Simulation summary

methylated amorphous SiO<sub>2</sub> as a model for SiOCH, with 2.8 Si–CH<sub>3</sub> nm⁻² and 1.4 OH nm⁻², RuO4 adsorbed on a full inhibitor layer of butyltrihydroxysilane (bound by Si(nBu)(OH)3 → SiC4H11O3* + H*; 2.8 per nm²), 1.45 nm² surface unit cell by ωB97M-V//r2SCAN+rVV10 (remark: not checked against measurements; one patch of a glass that a learned potential made; the slab may have a lower form) => adsorption energy for molecular (undissociated) adsorption, negative if favorable -0.51 eV